Computed values

When Li5Cr2N5 (P-1) is calculated with r2SCAN, the volume is 9.8 Å³ per atom.
When Sr2LuBiO6 (P21/c) is calculated with r2SCAN, the mean Bader charge (Sr) is 1.62 e, the mean Bader charge (Lu) is 2.19 e, the mean Bader charge (Bi) is 2.59 e and the mean Bader charge (O) is -1.34 e.